## low-density a-InGaZnO4 (ρ = 5.53 g/cm³), O atom (bonded to 2 In, 1 Ga and 1 Zn; 2.43 Å from the defect) at interstitial H (charge -1; as H on metal; nearest metals Zn at 1.8 Å, In at 1.9 Å, Zn at 2.5 Å, Ga at 2.8 Å and In at 3.1 Å)
HSE06 on r²SCAN geometries results
remark: such values missed their lab check; a learned potential made the glass; usually not the lowest form at this charge
¹⁷O NMR quadrupolar coupling parameter C_Q: 3.08 MHz

## isolated slab with 2 metal-atom layers built from bulk P42/nmc HfO2 in the (001) orientation, indexed on a 3.6 × 3.6 × 5.2 Å cell, in-plane lattice relaxed, with areas as cut, bare, held to its symmetry
r²SCAN+rVV10 results
remark: not checked against measurements; keeps its phase only while its symmetry is held
bond length averaged over cation layer 1 as counted from each of the two surfaces: 2.043 Å